Calculated properties

| formula | system | theory | remark | electric quadrupole interaction constant C_Q(⁶⁷Zn) [MHz] | electric field gradient asymmetry parameter |
|---|---|---|---|---|---|
| amorphous InGaZnO4 of low density (5.53 g/cm³) | Zn atom (with a share of the trapped electrons; neighbours O at 1.84, 2.06 and 2.11 Å; nearest metal In at 2.43 Å; 3.86 Å from the defect) at an O vacancy holding one H (charge -1; as H on metal; the missing O was bonded to 3 In and 1 Ga; nearest metals Ga at 1.9 Å, In at 2.6 Å, In at 2.7 Å, In at 3.1 Å and Ga at 3.2 Å) | HSE06 on r2SCAN geometries | such values missed their lab check; a learned potential made the glass; metals trap two of the electrons, and in HSE06 such forms are almost never as stable as charge +1; includes a lasting rearrangement of the glass | -31.8 | 0.39 |